First-principles data

| crystal | symmetry | system | theory | result | lab value |
|---|---|---|---|---|---|
| LaPd2Ga3 intermetallic | P6/mmm, hexagonal | - | DFT (r2SCAN) | density 8.46 g/cm^3; signed distance to the hull of all other phases (positive above) 20 meV per atom; cohesion energy 4.24 eV/atom; total DOS at the Fermi energy 0.38 per eV per atom | - |
| silver palladium oxide Ag3Pd4O12 | Immm, orthorhombic | - | DFT (PBEsol) | density 6.93 g/cm^3; total DOS at the Fermi energy 0.48 per eV per atom | - |
| silver copper sulfide AgCu3S5 | R3m, rhombohedral | - | r²SCAN+rVV10 | density 4.50 g/cm^3; signed distance to the hull of all other phases (positive above) 150 meV per atom; cohesion energy 3.51 eV/atom; total DOS at the Fermi energy 0.44 per eV per atom | - |
| lead tin selenide PbSnSe2 | Pmc21, orthorhombic | - | r²SCAN+rVV10 | density 7.21 g/cm^3; signed distance to the hull of all other phases (positive above) 11 meV per atom; cohesion energy 3.56 eV/atom | - |
| C28P10OCl6 | P1 | no spin | r²SCAN+rVV10 | density 2.14 g/cm^3; cohesion energy 6.02 eV/atom | - |
| KICl2 | P4/mmm | - | DFT (r2SCAN) | density 2.74 g/cm^3; signed distance to the hull of all other phases (positive above) 48 meV per atom; cohesion energy 2.39 eV/atom | - |
| lead europium telluride Pb3Eu2Te5 | I4/mmm, tetragonal | - | r²SCAN+rVV10 | density 7.53 g/cm^3; signed distance to the hull of all other phases (positive above) 9 meV per atom; cohesion energy 3.74 eV/atom; total DOS at the Fermi energy 0.05 per eV per atom | - |
| CdFeInS4 | P3m1 | - | DFT (r2SCAN) | density 4.17 g/cm^3; cohesion energy 3.47 eV/atom | - |
| Ba3Bi2TeO9 | C2 | - | DFT (r2SCAN) | density 7.35 g/cm^3; cohesion energy 4.65 eV/atom | - |
| lead iron fluoride Pb8Fe3F24 | P-1, triclinic | - | r²SCAN+U | density 7.42 g/cm^3; signed distance to the hull of all other phases (positive above) -15 meV per atom | - |
| PrAsTe | Pnma, orthorhombic | - | DFT (PBE) | density 6.79 g/cm^3; signed distance to the hull of all other phases (positive above) -71 meV per atom | - |
| La2Ti3O9 | I4mm | - | r²SCAN+U | density 5.05 g/cm^3; signed distance to the hull of all other phases (positive above) 161 meV per atom | - |
| beta-FeMoO4 | C2/m | - | r²SCAN+U | density 4.33 g/cm^3; signed distance to the hull of all other phases (positive above) 19 meV per atom | density 4.368 g/cm³ (β (MnMoO4 type, monoclinic), X-ray density) |
| M-type YTaO4 | - | - | DFT (PBE) | density 7.37 g/cm^3; signed distance to the hull of all other phases (positive above) -51 meV per atom; cohesion energy 7.39 eV/atom | YTaO4 (phase not stated): density 7.5 g/cm³ (Nb-activated phosphor) |
| ThOs2Sn | Fm-3m | - | DFT (r2SCAN) | density 15.30 g/cm^3; signed distance to the hull of all other phases (positive above) 509 meV per atom; cohesion energy 6.24 eV/atom | - |
| lithium nickel cobalt oxide Li2Ni3Co2O8 | P-1, triclinic | - | r²SCAN+U | density 5.35 g/cm^3; signed distance to the hull of all other phases (positive above) 69 meV per atom; total DOS at the Fermi energy 0.21 per eV per atom | - |
| KNi2GeO6 | Cmcm, orthorhombic | - | r²SCAN+rVV10 | density 4.09 g/cm^3; signed distance to the hull of all other phases (positive above) 21 meV per atom; cohesion energy 4.66 eV/atom; total DOS at the Fermi energy 0.31 per eV per atom | - |
| rubidium manganese hydride Rb3MnH5 | I4/mcm, tetragonal | - | DFT (r2SCAN) | density 2.79 g/cm^3; signed distance to the hull of all other phases (positive above) -16 meV per atom; cohesion energy 2.14 eV/atom | - |
| manganese germanide MnGe | P4/mmm, tetragonal | - | DFT (r2SCAN) | density 6.95 g/cm^3; cohesion energy 3.58 eV/atom; total DOS at the Fermi energy 0.555 per eV per atom | - |
| tungsten cobalt boride W2CoB2 | Immm, orthorhombic | - | DFT (PBE) | density 14.40 g/cm^3; signed distance to the hull of all other phases (positive above) -18 meV per atom; cohesion energy 7.33 eV/atom; total DOS at the Fermi energy 0.49 per eV per atom | - |
| Pb2CdTeO6 | P21/c, monoclinic | - | DFT (PBE) | density 8.46 g/cm^3; signed distance to the hull of all other phases (positive above) 15 meV per atom; cohesion energy 3.86 eV/atom | Pb2CdTeO6 (monoclinic): density 8.932 g/cm³ (calculated from X-ray cell) |
| Cs2CuPdBr5 | P4/mmm | - | r²SCAN+rVV10 | density 5.01 g/cm^3; signed distance to the hull of all other phases (positive above) 30 meV per atom; cohesion energy 3.09 eV/atom | - |
| potassium barium platinum antimonide KBaPtSb | Ama2, orthorhombic | - | DFT (PBEsol) | density 6.84 g/cm^3; total DOS at the Fermi energy 0.09 per eV per atom | - |
| RbLiO | P4/nmm | - | DFT (r2SCAN) | density 3.84 g/cm^3; signed distance to the hull of all other phases (positive above) 25 meV per atom; cohesion energy 3.22 eV/atom | - |